Simulation summary

crystal & space group & system & method & remark & result \\
\hline
hydroxylated monoclinic ZrO2 (-111) facet with 4.5 μ-OH groups per nm² & - & surface Zr atom (bonded to 6 O, and to N of the adsorbate; 1.4 Å below the adsorbate-free surface's top heavy atom; one of 2 alike) beside intact adsorbed Zr(NEtMe)4, at a coverage of 0.75/nm² & r2SCAN ΔSCF on r2SCAN+rVV10 geometries & its lab check passed, but had no case like this; its calibration, in a metal, may not carry over; a bond of the surface opens; less sure for a transition metal in a compound & core-level Zr 3d5/2 binding energy (from the vacuum level of the adsorbate-free surface, calibrated to one measured line) 186.02 eV \\
Si & - & gallium–chromium defect pair (Ga(Si)–Cr(i)), net spin moment: 4 μB for charge +1, 5 μB for charge 0 & DD-r2SCAN & - & transition level above valence band (+1/0) 0.25 eV; transition level below conduction band (+1/0) 0.90 eV \\
clean (100) surface of TiN & - & reaction CoCp2 → Co(C5H5)* + C5H5* (dissociative adsorption), periodic surface cell, 1.16 nm² & rev-vdW-DF2//r2SCAN+rVV10 & not checked against measurements & reaction energy (from the separated reactants to the product, at the best site found) -2.64 eV \\
non-crystalline In-Zn oxide of metal composition In:Zn = 1:1 & - & In atom (with a share of the trapped electrons; neighbours O at 2.08, 2.18 and 2.22 Å; nearest metal Zn at 2.97 Å; 5.04 Å from the defect) at an O vacancy holding one H (charge -1; as H on metal; the missing O was bonded to 1 In and 2 Zn; nearest metals Zn at 1.7 Å, Zn at 1.9 Å, In at 2.1 Å, Zn at 3.3 Å and Zn at 3.5 Å) & LAK ΔSCF on r2SCAN geometries & not checked against measurements; a learned potential made the glass; it may ionize in a larger cell; metals trap two of the electrons, and in HSE06 such forms are almost never as stable as charge +1; without the cell's charged background, about 0.2 eV higher per unit of positive charge & core-level In 3d binding-energy shift (relative to its element's mean in the defect-free film) -0.90 eV \\
CHF3 adsorbed on bare InP(110) & - & coverage 0.68 per nm², intact & r2SCAN+rVV10 & - & net Bader charge on the adsorbate -0.04 e; vacuum level shift on adsorption -0.04 eV \\
Mn-doped rocksalt ZnO with 16.7% of the cation sites substituted & - & stress-free, Zn40Mn8O48 SQS supercell, one configuration & r²SCAN & the same calculation in r2SCAN+rVV10 missed its lab check; a structure has almost no gap, so the k-mesh may be too coarse & energy relative to the wurtzite phase 170.4 meV per formula unit \\
a Si dangling bond (backed by three N) with P in place of the Si near the interface of Si3N4 on the polar faces of Al0.25Ga0.75N & - & 1.0 Å into the amorphous Si3N4 from interface 2, the N face, (000-1), of Al0.25Ga0.75N against Si3N4 & HISS & one site in one model; not checked against measurements & passivation reaction energy (negative if exothermic) exchanging atoms with black P and Si (Fermi level at mid-gap of Al0.25Ga0.75N) 2.13 eV \\
TiSi2O6 in the amorphous state & - & reaction Si-O + H2O → Si-OH + H-O of one molecule with one Si-O bond, at one 1.66 Å bond of the attacked SiO4 unit, selected for low transition-state energy, the leaving O bridging 1 Si and 1 Ti at an angle of 142° & rev-vdW-DF2 on r2SCAN+rVV10 geometries & the same calculation in r2SCAN+rVV10 missed its lab check on reaction energies; a learned potential made the glass; other bonds change too; the search is unsure in glasses with a metal; counted from a lower form of the glass & reaction energy (from the free gas and the empty glass, negative if favourable) -0.48 eV \\
polar orthorhombic (Pca21) HfO2 with La on 6.25% of the cation sites and Nb on 6.25% of the cation sites & - & (001) thin film, in-plane biaxial strain +2%, one Hf28La2Nb2O64 quasirandom supercell, homogeneous ferroelectric switching along the Pbcm path in which O²⁻ penetrates the cation planes & r2SCAN+rVV10 & - & volume per cation site (at the transition state) 33.64 Å³; calculated band gap (at the transition state) 3.32 eV \\
ordered Hf0.5Zr0.5O2 & Pc & substitutional rhodium on the hafnium site, total spin moment of 1 μB in the -2 charge state and 0 μB in the -3 charge state, with a metastable structure in the -2 charge state & r²SCAN & this method missed its lab check & transition level above valence band (-2/-3) 2.81 eV; transition level below conduction band (-2/-3) 1.66 eV \\
Ti5Si3 & P63/mcm & B migration by the interstitial mechanism, in the fastest direction, along [001], under 1 bar each of B2H6 and H2, as if the solution stayed dilute and no compound formed & PBEsol + harmonic transition-state theory on rescaled r2SCAN geometries and vibrations & not checked against measurements; beyond the dilute limit, so only a formal value & log10 of the permeability in atoms/(m s) (100 °C) 6.0; log10 of the permeability in atoms/(m s) (400 °C) 15.6; log10 of the permeability in atoms/(m s) (800 °C) 20.2 \\
gas-phase oxidative addition Rh(EtCp) + H2O → RhH(EtCp)(OH) & - & - & ωB97X-D3(BJ) & - & Hirshfeld charge on the Rh in the first reactant 0.23 e; O-H distance (reacting bond in the second reactant) 0.96 Å; O-H Mayer bond order (reacting bond in the second reactant) 1.00; Hirshfeld charge on the O in the second reactant -0.33 e \\